YAgTe2O8 (I-4) by r2SCAN => rms displacement along one axis at 0 K (Ag) 0.042 Å, rms displacement along one axis at 0 K (Y) 0.037 Å, rms displacement along one axis at 0 K (Te) 0.034 Å, rms displacement along one axis at 0 K (O) 0.061 Å
P2O5 (phosphoric anhydride) (Fdd2), at 600 kelvin by r2SCAN => four phonon percent of heat carrying phonons scattering 12, tunnelling percent of conductivity 21
Lu3BC3 (Cmcm), conduction-band electrons by r²SCAN + SOC (remark: The undoped crystal's own electrons and holes change the coefficient by 10 μV/K or more up to 10²¹ per cm³ at 300 K, up to 10²¹ at 600 K and up to 10²¹ at 900 K, and the second set's often at heavier doping and lower temperature too. Those values hang on the overlap, and on giving electrons and holes the same relaxation time. r2SCAN can close a real gap) => Seebeck coefficient at 300 K (doping 1e+19 per cm³) -4 μV/K
Mg8PtAu2 (C2/m), 197Au Mössbauer spectrum by r2SCAN => quadrupole splitting (Au) 1.05 mm/s, field gradient Vzz (Au) 8.97 ×10²¹ V/m², field gradient's asymmetry (Au) 0.83
Mg2InPN4 (Pmn21), interstitial In, in equilibrium with the phases into which the crystal would decompose by r²SCAN with HSE06 band edges (remark: further charges may be stable) => formation energy with Fermi level at valence band top (charge +3) 0.01 eV
La6AsP4 (Cmcm) by r²SCAN+rVV10 => states at Fermi level 0.40 per eV per atom, unenhanced Sommerfeld coefficient 10.4 mJ/(mol K²)
LaO(O2) (Cmcm) by r2SCAN => rms displacement along one axis at 0 K (La) 0.033 Å, rms displacement along one axis at 0 K (O) 0.064 Å
Pd(BF4)F (P4/n), at 300 K by r2SCAN => lattice thermal conductivity within one 100 nm grain (a) 2.3 W/(m K), lattice thermal conductivity within one 100 nm grain (b) 2.3 W/(m K), lattice thermal conductivity within one 100 nm grain (c) 3.7 W/(m K)
Cu(111) on SiO2(111) (α-cristobalite structure) by r²SCAN+rVV10 with HSE06 band edges => electron barrier 2.78 eV [measured: Cu on SiO2 (amorphous): Schottky barrier for electrons 3.8 eV (film, photoresponse)]
AgBiSeS (P63mc) by r²SCAN + SOC (remark: The undoped crystal's own electrons and holes change the coefficient by 10 μV/K or more up to 10¹⁹ per cm³ at 600 K and up to 10²⁰ at 900 K, and the second set's often at heavier doping and lower temperature too. Those values, of which some even have their sign reversed, hang on the gap, and on giving electrons and holes the same relaxation time. r2SCAN usually makes a gap too narrow. HSE06 gives these bands a gap of 0.85 eV) => undoped Seebeck coefficient with scattering by density of states (300 K) -966 μV/K
CaIrIn4 (Cmcm) by r2SCAN => quadrupole coupling size (Ir) 133 MHz, highest NQR line (Ir) 75.3 MHz
FeMo2O8(O2) (P-1) by r²SCAN+rVV10 => electron effective mass 18.00 m_e